Simulation summary

With HSE, we obtain for Cd25 Fe2 S27 (Imm2) (close dopant pair) a net μ_spin per cell of 8 μB and a largest local magnetic moment (spin contribution) of 3.579 μB.
With BEEF-vdW, we obtain for a substitutional molybdenum impurity at the vanadium site (Mo(V)) in O6 Ta2 V1 (P42/mnm) (1 out of 4) (remark: not the ground state; doubtful: the moment doesn't fit the electron count, so bands are partly filled on this k-mesh) a net μ_spin per cell of 9.398 μB and a largest local magnetic moment (spin contribution) of 2.374 μB.
With HSE, we obtain for a substitutional barium impurity at the potassium site (Ba(K)) in H6 K2 Na1 Rh1 (P-3m1) (1 out of 12) (remark: doubtful) a net μ_spin per cell of 0.500 μB and a largest local magnetic moment (spin contribution) of 0.041 μB.
Calculations on Cu substituting for Pb (site 2 of 2) in Pb3O4 (Pbam) (1 in 12) with optB88-vdW+U yield a net μ_spin per cell of 0.999 μB and a largest local magnetic moment (spin contribution) of 0.684 μB.
With vdW-DF, we obtain for a substitutional sulfur impurity at the oxygen site (S(O)) (site 1 of 2) in Ir1 O6 Sr3 (R-3) (1 out of 24) (remark: not the ground state) a net μ_spin per cell of 12 μB and a largest local magnetic moment (spin contribution) of 1.505 μB.
With GGA-PBEsol, we obtain for a substitutional iron impurity at the vanadium site (Fe(V)) in C6 Ti3 V2 Zr1 (C2/m) (1 out of 6) (remark: doubtful) a net μ_spin per cell of 0.293 μB.
With GGA-PBEsol, we obtain for Mo substituting for Ag in Ag2HgSnSe4 (Pmn21) (1 in 8) a net μ_spin per cell of 1 μB and a largest local magnetic moment (spin contribution) of 0.518 μB.
With r2SCAN+rVV10, we obtain for a neutral yttrium vacancy defect (Vac(Y)) (4-fold site) in Ca1 S8 Sr1 Y4 (R3m) (28 atoms per supercell) (remark: doubtful: the cells may differ in a second way, such as a distortion that only some of them made, so their differences needn't come from the stated change) a net μ_spin per cell of 1 μB and a largest local magnetic moment (spin contribution) of 0.468 μB.